First-principles data

With r2SCAN ΔSCF on r2SCAN+rVV10 geometries, we obtain for a surface Co atom (bonded to 9 Co, and to Cl of the adsorbate; 0.1 Å above the adsorbate-free surface's top heavy atom; one of 7 alike) beside the adsorbed product of the step MoCl4* → MoCl3* + Cl* (earlier: MoCl5 dissociates at its bond to Cl) on bare Co(0001) slab (coverage 1.19 per nm²) (remark: its lab check passed, but had no case like this; the product may have lower forms; about the mean of a spin-split line) a Co 2p3/2 core-level shift with respect to the substrate line of -0.17 eV, a Co 2p3/2 CLS in the initial-state approximation, relative to the substrate peak of -0.18 eV and a core-hole screening contribution to the Co 2p3/2 BE shift relative to the substrate signal of 0.01 eV.
With PBEsol ΔSCF on r2SCAN+rVV10 geometries, we obtain for a surface Co atom (bonded to 7 Si, and to Cl of the adsorbate; 0.5 Å below the adsorbate-free surface's top heavy atom) beside reacted Si2Cl6 (split into Cl5Si2 (on Co) and Cl (on Co and Si)) on uncovered (111) face of CoSi2 with a terminal silicon–cobalt–silicon trilayer (coverage 0.91 per nm²) (remark: its lab check passed, but had no case like this; other products may be lower) a Co 2p3/2 core-level shift with respect to the substrate line of -0.28 eV.